| Formula | Case | Functional | Remark | E_seg relative to a substitutional site in bulk RhAl (negative if bound) [eV] |
|---|---|---|---|---|
| Zr substituting for Al at the Σ3 (112)[1-10] symmetric tilt grain boundary in CsCl-type RhAl | substituting on the most compressed Al site, one solute atom per 0.87 nm² | DFT (r2SCAN) | not checked against measurements | -0.34 |